First-principles data

[PET-OMat-S (machine-learned potential)] Au-Cu-Sn compound Au3Cu3Sn2 in #187: formation energy from the elements = 0.00 eV/atom
[PBEsol] aluminum scandium nitride AlSc2N3 in #164: formation energy from the elements = -1.80 eV/atom
[r2SCAN] yttrium aluminum arsenide Y2AlAs3 in #187 (remark: doubtful: it includes the strain energy of another functional's geometry): formation energy from the elements = -1.09 eV/atom
[PBE] tin zirconium hafnium oxide Sn2ZrHfO6 in #123: formation energy from the elements = -2.39 eV/atom